First-principles data

MgZnC in F-43m by HSE06 -> calculated direct band gap 1.56 eV
TmPS in Pnma by HSE06 (remark: 4f levels left out) -> calculated direct band gap 0.55 eV
AgSbI₄ in C2/m by HSE06+D3 -> calculated direct band gap 1.98 eV, calculated E_g (with SOC) 1.64 eV, mass per unit volume 5.90 g/cc, energy relative to competing phases 15 meV atom⁻¹
HgTeO₄ in P2/c by HSE06 -> calculated direct band gap 2.88 eV
Bi₂O₃ in P4̄2₁c by HSE06 -> calculated direct band gap 2.56 eV [lab value: band gap 2.58 eV (β, tetragonal)]
RbTl₂BO₃ in P2₁3 by r²SCAN+rVV10 -> calculated direct band gap 2.69 eV
CsCuS₂ in Cmcm by r2SCAN -> calculated direct band gap 1.08 eV
CaWO4 in P2/c by HSE06 -> calculated direct band gap 5.14 eV
ZnBe₃Te₄ in P4̄3m by HSE06 -> calculated direct band gap 2.71 eV
Rb₂UO₄ in I4/mmm by HSE06 -> calculated direct band gap 3.96 eV
TiGe2F6 in C2/m by HSE06 -> calculated direct band gap 0.33 eV
LiLa2O2(PO4) in C2 by r²SCAN+rVV10 -> calculated direct band gap 5.05 eV
LiOH in P2₁3 by HSE06 -> calculated direct band gap 6.46 eV
Na₅AuSe₁₂ in P2₁ by HSE06 -> calculated direct band gap 1.64 eV
TlCu2Br3 in Cmcm by r2SCAN -> calculated direct band gap 2.22 eV
SrZnSi₂O₆ in C2/c by r2SCAN -> calculated direct band gap 4.96 eV